DFT results

Calculations on Ta on Ti's site at the I2 stacking fault on (0001) in Ti (P63/mmc) with r2SCAN yield a shortest interatomic distance from Ta at the site adjacent to the fault plane (closest site) of 2.896 Å, a shortest bond length of Ta in the bulk-like region away from the fault of 2.887 Å and a relaxation volume Ω_rel in the bulk-like region distant from the fault of 1.0 Å3.

Calculations on tantalum replacing tungsten at the pure edge (1/2)⟨111⟩ dislocation in W (Im-3m) (slip vector 1/2⟨111⟩ on (110), line sense along ⟨112⟩, one defect per 7.7 Å of dislocation length) with PBEsol yield a nearest-neighbor distance of Ta at the dislocation core of 2.72 Å, a net charge of Ta at the dislocation core from Löwdin population analysis of 0.13 e, a distance r from the core center, most stable site of 1.7 Å and a ΔV/V (Voronoi) of its most favorable site in the clean core of 16.7 %.

Calculations on Ta on an interstitial site at the Shockley partial with a 30° angle between Burgers vector and dislocation line in Si (Fd-3m) (Burgers vector 1/6⟨112⟩, line along ⟨110⟩, glide plane (111), core structure: glide set, with its core atoms paired along the line, one defect per 15.4 Å of line) with r2SCAN yield a distance between tantalum and its closest atom in the bulk, charge 0 of 2.45 Å, a Löwdin charge of Ta in the bulk, charge state 0 of 0.03 e, a Hirshfeld-projected atomic moment of tantalum in the bulk for defect charge 0 of 0.33 μ_B and a ΔV_rel (bulk, q = 0) of 6.5 Å3.

With r2SCAN, we obtain for Ta_Zr at the (0001) I2 stacking fault in Zr (P6_3/mmc) a shortest interatomic distance from Ta at the site adjacent to the fault plane (closest site) of 3.128 Å, a shortest bond length of Ta in the bulk-like region away from the fault of 3.131 Å and a relaxation volume Ω_rel in the bulk-like region distant from the fault of -6.1 Å3.

Calculations on Ta on Ru's site at the basal ⟨a⟩ edge dislocation in Ru (P63/mmc) (Burgers vector 1/3⟨11-20⟩, line along ⟨1-100⟩, glide plane (0001), one defect per 9.3 Å of line) with PBEsol yield a nearest-neighbor distance of Ta at the dislocation core of 2.51 Å, a net charge of Ta at the dislocation core from Löwdin population analysis of 0.21 e, a distance r from the core center, most stable site of 1.8 Å and a ΔV/V (Voronoi) of its most favorable site in the clean core of 8.9 %.

Calculations on Ta on Cu's site at the 1/2⟨110⟩ edge dislocation in Cu (Fm-3m) (Burgers vector 1/2⟨110⟩, line along ⟨112⟩, glide plane (111), one defect per 8.7 Å of line) with PBEsol yield a nearest-neighbor distance of Ta at the dislocation core of 2.53 Å, a net charge of Ta at the dislocation core from Löwdin population analysis of -0.55 e, a distance r from the core center, most stable site of 4.3 Å and a ΔV/V (Voronoi) of its most favorable site in the clean core of 5.9 %.